Relaxed structures from a DFT study of the etch step (*Ge)(*Si)(*SiCl)GeCl + H(g) → (*Si)(*SiCl)GeHCl + *Ge• (H• breaking the Ge-Ge back bond) on Si0.5Ge0.5(100)-(2×1), with one Cl on each dimer atom

They can include metastable forms, forms that only their symmetry keeps from distorting, and reference structures, such as a clean host or a free molecule. Many lattices were held, and may come from another functional. Learned potentials proposed many of the starting structures, and made any amorphous part.

A slab (8 Cl, 28 Ge, 17 H and 28 Si atoms, net moment 1 μB), relaxed in r2SCAN+rVV10 with the first 32 atoms held:
81
Lattice="11.0667 0 0 0 11.0667 0 0 0 25" pbc="T T F"
H 3.596 0.844 6.008
H 9.13 0.837 6.005
H 4.705 1.918 6.013
H 10.255 1.961 6.027
H 0.814 3.578 6.035
H 6.37 3.603 6.013
H 1.926 4.693 6.019
H 7.489 4.716 6.039
H 9.122 6.337 6.039
H 3.593 6.367 6
H 4.722 7.495 6.027
H 10.248 7.492 6.04
H 0.82 9.111 6.042
H 6.348 9.117 6.04
H 1.931 10.231 6.012
H 7.464 10.232 6.009
Ge 2.767 0 6.954
Ge 8.3 0 6.954
Si 0 2.767 6.954
Ge 5.533 2.767 6.954
Ge 2.767 5.533 6.954
Si 8.3 5.533 6.954
Si 0 8.3 6.954
Si 5.533 8.3 6.954
Si 1.383 1.383 8.337
Ge 6.917 1.383 8.337
Si 4.15 4.15 8.337
Ge 9.683 4.15 8.337
Si 1.383 6.917 8.337
Si 6.917 6.917 8.337
Ge 4.15 9.683 8.337
Ge 9.683 9.683 8.337
Si 2.731 2.785 9.652
Si 0.047 5.522 9.694
Ge 5.533 5.543 9.718
Ge 2.754 8.283 9.741
Si 8.249 8.302 9.694
Si 5.545 11.047 9.721
Ge 0.011 0.04 9.765
Ge 8.332 2.744 9.786
Ge 4.115 1.38 11.007
Ge 9.678 6.917 11.006
Si 1.355 4.096 11.069
Si 6.946 4.185 11.06
Si 1.427 9.717 11.08
Si 9.719 1.393 11.222
Ge 4.161 6.927 11.222
Ge 6.883 9.659 11.188
Ge 5.557 2.785 12.364
Si 8.279 5.559 12.382
Ge 0.029 8.338 12.399
Si 2.774 11.063 12.426
Si 0.032 2.779 12.55
Ge 2.742 5.413 12.521
Ge 8.356 11.045 12.629
Si 5.497 8.315 12.693
Si 1.43 1.341 13.825
Ge 1.213 6.757 13.808
Ge 6.852 1.424 13.916
Ge 4.226 4.097 13.931
Ge 9.611 4.192 13.862
Si 6.972 6.863 13.861
Si 9.807 9.63 13.932
Si 4.084 9.804 13.944
Si 5.063 0.483 15.137
Ge 3.284 2.19 15.129
Si 6.025 5.122 15.123
Si 10.507 5.971 15.14
H 1.941 7.709 15.113
Ge 8.832 7.769 15.109
Si 0.402 10.765 15.139
Ge 7.723 3.332 15.154
Ge 2.319 9.283 15.555
Cl 10.732 0.404 16.914
Cl 5.735 0.052 17.02
Cl 0.042 5.548 17.049
Cl 5.5 5.688 17.021
Cl 2.72 2.68 17.164
Cl 8.225 2.987 17.233
Cl 8.315 8.279 17.153
Cl 2.82 9.427 17.654

A slab (8 Cl, 28 Ge, 17 H and 28 Si atoms, net moment 1 μB), relaxed in r2SCAN+rVV10 with the first 32 atoms held:
81
Lattice="11.0667 0 0 0 11.0667 0 0 0 27.5" pbc="T T F"
H 3.596 0.844 6.008
H 9.13 0.837 6.005
H 4.705 1.918 6.013
H 10.255 1.961 6.027
H 0.814 3.578 6.035
H 6.37 3.603 6.013
H 1.926 4.693 6.019
H 7.489 4.716 6.039
H 9.122 6.337 6.039
H 3.593 6.367 6
H 4.722 7.495 6.027
H 10.248 7.492 6.04
H 0.82 9.111 6.042
H 6.348 9.117 6.04
H 1.931 10.231 6.012
H 7.464 10.232 6.009
Ge 2.767 0 6.954
Ge 8.3 0 6.954
Si 0 2.767 6.954
Ge 5.533 2.767 6.954
Ge 2.767 5.533 6.954
Si 8.3 5.533 6.954
Si 0 8.3 6.954
Si 5.533 8.3 6.954
Si 1.383 1.383 8.337
Ge 6.917 1.383 8.337
Si 4.15 4.15 8.337
Ge 9.683 4.15 8.337
Si 1.383 6.917 8.337
Si 6.917 6.917 8.337
Ge 4.15 9.683 8.337
Ge 9.683 9.683 8.337
Si 2.728 2.786 9.651
Si 0.046 5.524 9.694
Ge 5.532 5.542 9.718
Ge 2.753 8.285 9.742
Si 8.25 8.302 9.697
Si 5.544 11.047 9.72
Ge 0.009 0.041 9.763
Ge 8.333 2.743 9.786
Ge 4.111 1.379 11.004
Ge 9.681 6.92 11.011
Si 1.353 4.098 11.067
Si 6.944 4.183 11.057
Si 1.423 9.719 11.081
Si 9.718 1.392 11.221
Ge 4.156 6.925 11.221
Ge 6.882 9.66 11.19
Si 2.768 0 12.426
Ge 5.549 2.787 12.358
Si 8.275 5.561 12.378
Ge 0.03 8.341 12.408
Si 0.028 2.782 12.547
Ge 2.734 5.416 12.524
Ge 8.355 11.046 12.631
Si 5.491 8.316 12.69
Si 1.424 1.346 13.826
Ge 1.211 6.76 13.819
Ge 6.847 1.429 13.91
Ge 4.222 4.1 13.929
Ge 9.602 4.192 13.857
Si 6.968 6.866 13.856
Si 9.807 9.635 13.941
Si 4.083 9.809 13.942
Si 5.06 0.487 15.131
Ge 3.28 2.193 15.128
Ge 7.715 3.336 15.147
Si 6.02 5.126 15.118
Si 10.499 5.968 15.137
H 1.942 7.719 15.104
Ge 8.827 7.768 15.107
Si 0.402 10.774 15.148
Ge 2.323 9.293 15.56
Cl 10.728 0.419 16.918
Cl 5.737 0.049 17.01
Cl 0.029 5.53 17.044
Cl 5.489 5.687 17.015
Cl 2.725 2.676 17.167
Cl 8.207 2.981 17.227
Cl 8.303 8.27 17.151
Cl 2.834 9.433 17.658

A slab (8 Cl, 28 Ge, 17 H and 28 Si atoms, net moment 1 μB), relaxed in r2SCAN+rVV10 with the first 32 atoms held:
81
Lattice="11.0667 0 0 0 11.0667 0 0 0 27.5" pbc="T T F"
H 3.596 0.844 6.008
H 9.13 0.837 6.006
H 4.704 1.918 6.013
H 10.255 1.961 6.027
H 0.814 3.578 6.035
H 6.37 3.603 6.013
H 1.926 4.693 6.019
H 7.489 4.716 6.039
H 9.122 6.337 6.039
H 3.593 6.368 6
H 4.722 7.494 6.027
H 10.248 7.492 6.04
H 0.82 9.111 6.042
H 6.348 9.117 6.04
H 1.931 10.231 6.012
H 7.464 10.232 6.009
Ge 2.767 0 6.954
Ge 8.3 0 6.954
Si 0 2.767 6.954
Ge 5.533 2.767 6.954
Ge 2.767 5.533 6.954
Si 8.3 5.533 6.954
Si 0 8.3 6.954
Si 5.533 8.3 6.954
Si 1.383 1.383 8.337
Ge 6.917 1.383 8.337
Si 4.15 4.15 8.337
Ge 9.683 4.15 8.337
Si 1.383 6.917 8.337
Si 6.917 6.917 8.337
Ge 4.15 9.683 8.337
Ge 9.683 9.683 8.337
Si 2.729 2.795 9.661
Si 0.048 5.518 9.697
Ge 5.534 5.541 9.718
Ge 2.755 8.282 9.742
Si 8.248 8.304 9.694
Si 5.542 11.049 9.718
Ge 0.008 0.041 9.757
Ge 8.333 2.744 9.785
Ge 4.109 1.378 11.004
Ge 9.668 6.906 10.999
Si 1.362 4.11 11.095
Si 6.94 4.178 11.057
Si 1.409 9.708 11.07
Si 9.723 1.395 11.215
Ge 4.156 6.918 11.222
Ge 6.879 9.663 11.185
Ge 5.545 2.788 12.362
Si 8.272 5.555 12.379
Ge 0.025 8.321 12.394
Si 2.76 11.054 12.406
Si 0.038 2.771 12.556
Ge 2.723 5.461 12.575
Ge 8.355 11.051 12.614
Si 5.501 8.302 12.682
Si 1.434 1.32 13.834
Ge 9.659 4.237 13.849
Ge 6.883 1.45 13.901
Ge 4.226 4.106 13.938
Ge 1.315 6.926 13.91
Si 6.972 6.856 13.867
Si 9.784 9.611 13.907
Si 4.072 9.788 13.91
Si 5.089 0.475 15.093
Ge 3.3 2.184 15.124
Ge 7.767 3.352 15.147
Si 6.041 5.109 15.131
Ge 8.833 7.764 15.114
Si 0.371 10.718 15.128
Si 10.566 6.019 15.156
Ge 2.435 9.558 15.701
Cl 2.434 7.686 16.814
H 2.932 10.518 16.801
Cl 10.668 0.42 16.87
Cl 5.698 11.017 16.982
Cl 10.928 5.388 17.064
Cl 5.569 5.633 17.051
Cl 2.759 2.662 17.171
Cl 8.168 2.912 17.229
Cl 8.319 8.289 17.155

A slab (8 Cl, 28 Ge, 17 H and 28 Si atoms, net moment 1 μB), relaxed in r2SCAN+rVV10 with the first 32 atoms held:
81
Lattice="11.0667 0 0 0 11.0667 0 0 0 27.5" pbc="T T F"
H 3.596 0.844 6.008
H 9.13 0.837 6.005
H 4.705 1.918 6.013
H 10.255 1.961 6.027
H 0.814 3.578 6.035
H 6.37 3.603 6.013
H 1.926 4.693 6.019
H 7.489 4.716 6.039
H 9.122 6.337 6.039
H 3.593 6.367 6
H 4.722 7.495 6.027
H 10.248 7.492 6.04
H 0.82 9.111 6.042
H 6.348 9.117 6.04
H 1.931 10.231 6.012
H 7.464 10.232 6.009
Ge 2.767 0 6.954
Ge 8.3 0 6.954
Si 0 2.767 6.954
Ge 5.533 2.767 6.954
Ge 2.767 5.533 6.954
Si 8.3 5.533 6.954
Si 0 8.3 6.954
Si 5.533 8.3 6.954
Si 1.383 1.383 8.337
Ge 6.917 1.383 8.337
Si 4.15 4.15 8.337
Ge 9.683 4.15 8.337
Si 1.383 6.917 8.337
Si 6.917 6.917 8.337
Ge 4.15 9.683 8.337
Ge 9.683 9.683 8.337
Si 2.728 2.787 9.651
Si 0.045 5.524 9.694
Ge 5.532 5.542 9.719
Ge 2.753 8.284 9.743
Si 8.249 8.302 9.697
Si 5.544 11.047 9.72
Ge 0.01 0.04 9.763
Ge 8.334 2.742 9.785
Ge 4.11 1.38 11.003
Ge 9.68 6.92 11.011
Si 1.352 4.099 11.068
Si 6.945 4.184 11.056
Si 1.424 9.718 11.082
Si 9.719 1.392 11.221
Ge 4.156 6.925 11.222
Ge 6.88 9.661 11.189
Si 2.769 0 12.426
Ge 5.549 2.788 12.356
Si 8.275 5.561 12.378
Ge 0.03 8.341 12.409
Si 0.028 2.782 12.548
Ge 2.734 5.416 12.526
Ge 8.353 11.047 12.63
Si 5.49 8.317 12.69
Si 1.426 1.346 13.825
Ge 1.216 6.766 13.825
Ge 6.845 1.43 13.908
Ge 4.222 4.098 13.928
Ge 9.603 4.194 13.858
Si 6.967 6.867 13.855
Si 9.804 9.635 13.938
Si 4.077 9.806 13.944
Si 5.062 0.484 15.132
Ge 3.281 2.192 15.131
Ge 7.714 3.336 15.148
Si 6.019 5.126 15.117
Si 10.499 5.97 15.138
H 1.938 7.722 15.142
Ge 8.826 7.77 15.107
Si 0.397 10.775 15.142
Ge 2.315 9.299 15.568
Cl 10.723 0.425 16.91
Cl 5.752 0.045 17.006
Cl 0.022 5.534 17.047
Cl 5.487 5.69 17.013
Cl 2.725 2.683 17.167
Cl 8.205 2.985 17.229
Cl 8.305 8.27 17.152
Cl 2.826 9.49 17.663

A slab (8 Cl, 28 Ge, 17 H and 28 Si atoms, net moment 1 μB), relaxed in r2SCAN+rVV10 with the first 32 atoms held:
81
Lattice="11.0667 0 0 0 11.0667 0 0 0 27.5" pbc="T T F"
H 3.596 0.844 6.008
H 9.13 0.837 6.005
H 4.705 1.918 6.013
H 10.255 1.961 6.027
H 0.814 3.578 6.035
H 6.37 3.603 6.013
H 1.926 4.693 6.019
H 7.489 4.716 6.039
H 9.122 6.337 6.039
H 3.593 6.367 6
H 4.722 7.495 6.027
H 10.248 7.492 6.04
H 0.82 9.111 6.042
H 6.348 9.117 6.04
H 1.931 10.231 6.012
H 7.464 10.232 6.009
Ge 2.767 0 6.954
Ge 8.3 0 6.954
Si 0 2.767 6.954
Ge 5.533 2.767 6.954
Ge 2.767 5.533 6.954
Si 8.3 5.533 6.954
Si 0 8.3 6.954
Si 5.533 8.3 6.954
Si 1.383 1.383 8.337
Ge 6.917 1.383 8.337
Si 4.15 4.15 8.337
Ge 9.683 4.15 8.337
Si 1.383 6.917 8.337
Si 6.917 6.917 8.337
Ge 4.15 9.683 8.337
Ge 9.683 9.683 8.337
Si 2.729 2.794 9.662
Si 0.048 5.518 9.697
Ge 5.534 5.541 9.718
Ge 2.756 8.281 9.742
Si 8.246 8.304 9.692
Si 5.542 11.049 9.718
Ge 0.009 0.04 9.758
Ge 8.334 2.743 9.785
Ge 4.109 1.376 11.006
Ge 9.667 6.907 10.994
Si 1.363 4.11 11.095
Si 6.941 4.177 11.057
Si 1.408 9.706 11.07
Si 9.724 1.394 11.216
Ge 4.155 6.915 11.223
Ge 6.877 9.661 11.185
Ge 5.545 2.787 12.362
Si 8.275 5.555 12.376
Ge 0.023 8.318 12.39
Si 2.758 11.05 12.409
Si 0.038 2.771 12.556
Ge 2.716 5.465 12.576
Ge 8.353 11.05 12.614
Si 5.498 8.3 12.683
Si 1.432 1.318 13.834
Ge 9.661 4.241 13.85
Ge 6.882 1.451 13.901
Ge 4.223 4.107 13.933
Ge 1.324 6.941 13.914
Si 6.973 6.857 13.865
Si 9.784 9.609 13.902
Si 4.066 9.783 13.917
Si 5.087 0.475 15.092
Ge 3.299 2.186 15.12
Ge 7.767 3.355 15.144
Si 6.038 5.11 15.127
Ge 8.836 7.763 15.111
Si 0.369 10.716 15.129
Si 10.574 6.024 15.15
Ge 2.431 9.561 15.714
H 2.932 10.543 16.792
Cl 10.659 0.419 16.868
Cl 2.421 7.716 16.866
Cl 5.563 5.64 17.043
Cl 5.701 11.019 16.98
Cl 10.935 5.387 17.057
Cl 2.757 2.666 17.166
Cl 8.164 2.916 17.227
Cl 8.321 8.289 17.152
